Calculated properties

We ran PBEsol on SrCd2Al3 (P6/mmm) and found that its lowest optical phonon frequency at Γ (imaginary shown as negative) is 66.01 cm-1, its ab-plane electron-phonon resistivity at 300 K is 18.89 μΩ cm, its c-axis resistivity due to electron-phonon scattering at 300 K is 15.34 μΩ cm, its electron-phonon coupling constant λ is 0.646 and its electron mean free path λ (300 K) is 6.856 nm.